Simulation summary

With SCAN, we obtain for Al1 P3 Si1 (Pnma, No. 62) (remark: doubtful: it includes the strain energy of another functional's geometry) a formation energy from the elements of -0.38 eV per atom.
Calculations on S1 Sc1 Se1 (P2₁, No. 4) with DFT-PBEsol yield a formation energy from the elements of -1.52 eV per atom.
With PET-OMAD-S (machine-learned potential), we obtain for Ge4 Mo2 Si4 Ta1 W1 (Imm2, No. 44) a formation energy from the elements of -0.34 eV per atom.
With SevenNet-0 (machine-learned potential), we obtain for Ca2 O7 Sb2 (Imma, No. 74) a formation energy from the elements of -2.19 eV per atom.
Calculations on Au3 Sc3 Sn2 Zn1 (Amm2, No. 38) with DFT-HSE06 yield a formation energy from the elements of -0.71 eV per atom.
With DFT-HSE06, we obtain for ordered Al₀.₇₅In₁.₂₅O₃ (Imm2, No. 44) a formation energy from the elements of -1.96 eV per atom.
Calculations on Ag1 Cl3 Mg1 (R3̄, No. 148) with DFT-r2SCAN yield a formation energy from the elements of -1.54 eV per atom.
With PET-OMAD-S (machine-learned potential), we obtain for C5 Ge2 Si7 (I4̄m2, No. 119) a formation energy from the elements of 0.07 eV per atom.
Calculations on La4 Mg5 Y1 (P4/mmm, No. 123) with BLYP (remark: doubtful: it includes the strain energy of another functional's geometry) yield a formation energy from the elements of -0.11 eV per atom.
With DFT-PBEsol, we obtain for V2Mo (I4/mmm) a formation energy from the elements of -0.09 eV per atom.
Calculations on Ca1 La2 P1 (R3̄m, No. 166) with DFT-HSE06 (remark: doubtful: it includes the strain energy of another functional's geometry) yield a formation energy from the elements of -0.86 eV per atom.
With vdW-DF2, we obtain for anti-K2NiF4-type K₄OBr₂ (remark: doubtful: it includes the strain energy of another functional's geometry) a formation energy from the elements of -1.78 eV per atom.
Calculations on Cu1 F6 Mg1 Na1 (P312, No. 149) with DFT-r2SCAN yield a formation energy from the elements of -2.72 eV per atom.
Experimentally, Al1 Ti3 (P63/mmc) has a formation enthalpy of -100.4 kJ/mol (300 K). With r2SCAN+rVV10, we obtain for Al1 Ti3 (Pmmn, No. 59) (remark: doubtful: it includes the strain energy of another functional's geometry) a formation energy from the elements of -0.29 eV per atom.
With MACE-MPA-0 (machine-learned potential), we obtain for Mo2 S4 Se3 Te1 V2 (Pm, No. 6) (remark: doubtful: it includes the strain energy of another functional's geometry) a formation energy from the elements of -0.69 eV per atom.
With AM05, we obtain for Ag3 O3 P1 (R3c, No. 161) (remark: doubtful: it includes the strain energy of another functional's geometry) a formation energy from the elements of -0.77 eV per atom.
With DFT-r2SCAN, we obtain for Cd4 Hg2 Se5 Te1 (Cm, No. 8) a formation energy from the elements of -0.55 eV per atom.
With DFT-HSE06, we obtain for Sc3 Ti3 Zn7 (R3m, No. 160) (remark: doubtful: it includes the strain energy of another functional's geometry) a formation energy from the elements of -0.19 eV per atom.
Calculations on Hf2 S7 Se3 Zr3 (Cm, No. 8) with SevenNet-0+D3(BJ) (machine-learned potential) yield a formation energy from the elements of -1.55 eV per atom.
Calculations on Hf3CuGa3 (C2/m) with DFT (LDA) (remark: doubtful: it includes the strain energy of another functional's geometry) yield a formation energy from the elements of -0.48 eV per atom.
With PET-OMAD-S (machine-learned potential), we obtain for Se2 Te1 Zn3 (Cc, No. 9) a formation energy from the elements of -0.57 eV per atom.
With DFT-PBEsol, we obtain for Cu1 Ga2 La1 Pt4 (R3̄m, No. 166) a formation energy from the elements of -0.70 eV per atom.
Calculations on SrCaO2 (I41/amd) with MACE-MPA-0 (machine-learned potential) yield a formation energy from the elements of -2.94 eV per atom.
With SOGGA, we obtain for Mo4Co3 (P6/mmm) a formation energy from the elements of -0.02 eV per atom.